Within GGA-PBEsol, trigonal Ru7Ta4Ti (No. 156) (remark: doubtful: the cell and its end members may not have kept one structure) is found to have a formation energy referenced to the P-3m1 phases of Ti5Ru7 and Ta5Ru7 of 9.396 meV atom⁻¹.